With r²SCAN, we obtain for Zr6CuSb2 (space group P-62m) an electronic density of states near the Fermi level (within about 0.4 eV) of 0.758 states/eV per atom.
Calculations on a platinum dopant on an iridium site in MgIrP (space group P21/c, #14) (site fraction 1/8) with PBEsol yield an electronic density of states near the Fermi level (within about 0.4 eV) of 0.234 states/eV per atom.
Calculations on CuMo7N8 (space group Aem2, #39) (intermediate pair configuration) with r²SCAN (remark: doubtful: the cells may differ in a second way, such as a distortion that only some of them made, so their differences needn't come from the stated change) yield an electronic density of states near the Fermi level (within about 0.4 eV) of 0.358 states/eV per atom.
Calculations on TiPd2 (space group I4/mmm, #139) with HSE12s yield an electronic density of states near the Fermi level (within about 0.4 eV) of 0.443 states/eV per atom.
With r²SCAN+D3(BJ), we obtain for a neutral tellurium-on-platinum antisite defect (site 3 of 3) in TaPt3Se6Te2 (space group P3m1, #156) (36 atoms per supercell) an electronic density of states near the Fermi level (within about 0.4 eV) of 0.357 states/eV per atom.
Calculations on a neutral antimony-on-arsenic antisite defect in LaYAsSb (space group R3m, #160) (28 atoms per supercell) with PBEsol yield an electronic density of states near the Fermi level (within about 0.4 eV) of 0.195 states/eV per atom.
With PBEsol, we obtain for a neutral silver-site vacancy (site 4 of 5) in Ag12Zn3Ga (space group P4/mmm, #123) (32 atoms per supercell) an electronic density of states near the Fermi level (within about 0.4 eV) of 0.276 states/eV per atom.
With HSE06, we obtain for a neutral nickel-site vacancy (site 1 of 3) in RhNi3Ge4 (space group Pm, #6) (32 atoms per supercell) an electronic density of states near the Fermi level (within about 0.4 eV) of 0.236 states/eV per atom.
With r²SCAN, we obtain for an iron dopant on a nickel site in YbNi2B2C (space group I4/mmm, #139) (10% Fe substitution) (remark: doubtful: the average over energy may be far from the value at the Fermi level itself, and can even change the other way) an electronic density of states near the Fermi level (within about 0.4 eV) of 1.671 states/eV per atom.
Calculations on W3Pt (space group Pm-3n, #223) with r²SCAN yield an electronic density of states near the Fermi level (within about 0.4 eV) of 0.858 states/eV per atom.
Calculations on a neutral iridium-site vacancy (site 2 of 2) in MoIr6Rh (space group P-6m2, #187) (24 atoms per supercell) with r²SCAN+D3(BJ)-ATM yield an electronic density of states near the Fermi level (within about 0.4 eV) of 0.927 states/eV per atom.
With r²SCAN, we obtain for MgAu6Ag (space group P-6m2, #187) an electronic density of states near the Fermi level (within about 0.4 eV) of 0.287 states/eV per atom.